GGA-PBEsol predicts that YScB4 (P6/mmm) has a ΔHf of -0.8 eV atom⁻¹.

HSE gives ZrTiW (Imma) (remark: doubtful: it includes the strain energy of another functional's geometry) a ΔHf of 0.1 eV atom⁻¹.

GGA-PBEsol predicts that TiMo2SiC4 (P3m1) has a ΔHf of 0.1 eV atom⁻¹.

GGA-PBEsol predicts that CrCo5 (P4/mmm) has a ΔHf of 0.0 eV atom⁻¹.

HSE gives CaLaRh2 (P4/mmm) (remark: doubtful: it includes the strain energy of another functional's geometry) a ΔHf of -0.6 eV atom⁻¹.

r2SCAN+D3(BJ) gives CuZnCl3 (Cmc21) a ΔHf of -1.0 eV atom⁻¹.

LDA predicts that InAl2As2Sb (Cm) has a ΔHf of -0.3 eV atom⁻¹.

SG4 predicts that Sc6AgAuIn4 (I4/mmm) has a ΔHf of -0.5 eV atom⁻¹.

OFR2 gives MgZnPb2Br8 (C2/m) (remark: doubtful: it includes the strain energy of another functional's geometry) a ΔHf of -1.2 eV atom⁻¹.

SG4 predicts that CaZnSi (Imma) has a ΔHf of -0.4 eV atom⁻¹.

MACE-MPA-0 (machine-learned potential) gives Rb3KCu4O4 (Imm2) a ΔHf of -1.1 eV atom⁻¹.

HSE predicts that HfZr3V4Ge4 (I4mm) has a ΔHf of -0.8 eV atom⁻¹.

r2SCAN+rVV10 predicts that CsLiMgTe2 (C2/m) has a ΔHf of -1.2 eV atom⁻¹.

MACE-MPA-0 (machine-learned potential) gives RbAg3Te2 (P-3m1) (remark: doubtful: it relaxed to a cell whose proportions differ from the given one's by over 8%) a ΔHf of -0.4 eV atom⁻¹.

LDA predicts that Ca4PBr5 (C2/m) has a ΔHf of -2.2 eV atom⁻¹.

PET-OMat-S (machine-learned potential) predicts that CsNaCdS2 (I-4m2) has a ΔHf of -1.0 eV atom⁻¹.

HSE gives Y2Sb (P4/nmm) a ΔHf of -1.0 eV atom⁻¹.

SCAN+rVV10 predicts that CsSnI3 (I4/mcm) has a ΔHf of -1.2 eV atom⁻¹.

GGA-PBEsol gives Mg2Cd2S3Se (Cm) a ΔHf of -1.0 eV atom⁻¹.

PBEsol+D3 predicts that MgZn5S4Te2 (Cm) (remark: doubtful: it includes the strain energy of another functional's geometry) has a ΔHf of -0.7 eV atom⁻¹.

r²SCAN gives AgGaSTe (I212121) a ΔHf of -0.5 eV atom⁻¹.

GGA-PBEsol predicts that LiRhS2 (P-3m1) has a ΔHf of -0.9 eV atom⁻¹.

r2SCAN+rVV10 gives MnMo3S8 (R-3m) a ΔHf of -0.7 eV atom⁻¹.

GGA-PBEsol predicts that LaCoZn (P-6m2) has a ΔHf of -0.1 eV atom⁻¹.

BEEF-vdW gives Rb6Au4BrCl (I4/mmm) a ΔHf of -1.0 eV atom⁻¹.

HSE gives TaCu2In (Fm-3m) a ΔHf of 0.2 eV atom⁻¹.

vdW-DF2 predicts that BaMg3O4 (Pm-3m) has a ΔHf of -2.5 eV atom⁻¹.

r2SCAN+D3(BJ)-ATM predicts that SrAlSiO4F (C2/c) has a ΔHf of -3.4 eV atom⁻¹.

mBEEF predicts that Hf4CB3 (P4/mmm) has a ΔHf of -0.5 eV atom⁻¹.

r²SCAN predicts that Co8N (Fm-3m) has a ΔHf of 0.1 eV atom⁻¹.

GGA-PBEsol gives Ge2MgSe2Te (Immm) a ΔHf of -0.5 eV atom⁻¹.

r2SCAN+SOC predicts that SrLiIn4Pd2 (Immm) has a ΔHf of -0.6 eV atom⁻¹.